[PBEsol on r2SCAN geometries] Hf0.5Zr0.5O2 (orthorhombic) between TiN(111) contacts, Cl on O's site (1.6 Å into the orthorhombic Hf0.5Zr0.5O2 from the electrode's outer plane that the polarization points towards; nearest its centre are Cl at 0.0 Å, Ti at 2.5 Å and Ti at 2.5 Å) in a stack (remark: atoms' shifts narrowly missed their lab check; one small model of the interface; includes a wider rearrangement of the stack; atoms move off their sites; the stack's own moments are left out): initial-state Ti 2p core-electron binding energy shift (ΔCEBE) induced by the defect on one atom lying 2.5 Å from its centre, the lower in value of 2 classes at that radius = -0.22 eV, initial-state ΔBE(Ti 2p) due to the defect (single atom, higher ΔBE of 2 site types 2.5 Å from defect center) = 0.06 eV, initial-state Zr 3d core-electron binding energy shift (ΔCEBE) induced by the defect on one atom lying 2.5 Å from its centre, the lower in value of 2 classes at that radius = -0.06 eV, initial-state ΔBE(Zr 3d) due to the defect (single atom, higher ΔBE of 2 site types 2.5 Å from defect center) = 0.00 eV, initial-state Ti 2p XPS shift produced by the defect at a single atomic site 2.6 Å from its center = 0.09 eV, initial-state O 1s XPS shift produced by the defect at a single atomic site 2.9 Å from its center = 0.13 eV